First-principles data

1. CAl4Cl6O [R3m]: LDA (remark: doubtful: it includes the strain energy of another functional's geometry) ΔE_f -0.99 eV atom⁻¹
2. Ca2Pd3As [R-3m]: HSE06 ΔE_f -0.89 eV atom⁻¹
3. MgCd4O5 [I-4]: r2SCAN ΔE_f -1.50 eV atom⁻¹
4. Mo2GeSi3 [C2]: LDA (remark: doubtful: it includes the strain energy of another functional's geometry) ΔE_f -0.39 eV atom⁻¹
5. KInO2 [P63/mmc]: WC ΔE_f -1.65 eV atom⁻¹
6. Si2AsN3 [P21]: PBEsol ΔE_f -0.19 eV atom⁻¹
7. WMoC2 [Pmm2]: MACE-MPA-0 (machine-learned potential) ΔE_f -0.10 eV atom⁻¹
8. HfTiSi [P-62m]: PBEsol ΔE_f -0.81 eV atom⁻¹
9. Ta2AlCo5 [C222]: optB86b-vdW (remark: doubtful: it includes the strain energy of another functional's geometry) ΔE_f -0.25 eV atom⁻¹
10. TiNb2Pt [Ama2]: HSE06 ΔE_f -0.63 eV atom⁻¹
11. Hf2ZrPt3Ni3Zn3 [Imm2]: PBEsol ΔE_f -0.64 eV atom⁻¹
12. Hf2AgCu [P4mm]: rVV10 (remark: doubtful: it includes the strain energy of another functional's geometry) ΔE_f -0.12 eV atom⁻¹
13. KRbTe [F-43m]: LDA ΔE_f -1.03 eV atom⁻¹
14. VTaCSe2 [P3m1]: BEEF-vdW ΔE_f -0.70 eV atom⁻¹
15. Y5LaN6 [C2/m]: r2SCAN ΔE_f -1.87 eV atom⁻¹
16. ZrWS3Te [P3m1]: r2SCAN (remark: doubtful: it includes the strain energy of another functional's geometry) ΔE_f -0.86 eV atom⁻¹
17. Ti2PtPd [Cmmm]: PET-MAD-S 1.6 (machine-learned potential) ΔE_f -0.76 eV atom⁻¹
18. In5P4As [I-4m2]: PET-OMAD-S (machine-learned potential) ΔE_f -0.20 eV atom⁻¹
19. HfCuGe [P63/mmc]: optB88-vdW ΔE_f -0.38 eV atom⁻¹
20. TaAg [P4/mmm]: rMS-RPBEl ΔE_f 0.34 eV atom⁻¹
21. Li2NiO2 [P-3m1]: HSE06 ΔE_f -1.73 eV atom⁻¹
22. Zn3Cd3Se2Te4 [P3m1]: HSE06 ΔE_f -0.62 eV atom⁻¹
23. SrAuPdSi2 [I-4m2]: PET-OMAD-S (machine-learned potential) ΔE_f -0.68 eV atom⁻¹
24. BaAuSn3 [I4mm]: SevenNet-l3i5 (machine-learned potential) ΔE_f -0.53 eV atom⁻¹
25. NaInZrSe3 [P21/m]: r²SCAN+rVV10 ΔE_f -1.23 eV atom⁻¹
26. SrCaSb [I4/mmm]: r²SCAN+rVV10 ΔE_f -1.13 eV atom⁻¹
27. InPbTe [R-3m]: LAK (remark: doubtful: it includes the strain energy of another functional's geometry) ΔE_f -0.23 eV atom⁻¹
28. MnCo5 [P-62m]: RPA@PBEsol (remark: doubtful: it includes the strain energy of another functional's geometry) ΔE_f 0.11 eV atom⁻¹
29. ThSe2Cl2 [C2/m]: r2SCAN (remark: doubtful: it includes the strain energy of another functional's geometry) ΔE_f -1.88 eV atom⁻¹
30. In2TiCl6 [C2/m]: r²SCAN+rVV10 ΔE_f -1.52 eV atom⁻¹
31. ScPtGa [P-62m]: LDA (remark: doubtful: it includes the strain energy of another functional's geometry) ΔE_f -1.09 eV atom⁻¹
32. KTl2AlF6 [Fm-3m]: SevenNet-l3i5 (machine-learned potential) ΔE_f -2.80 eV atom⁻¹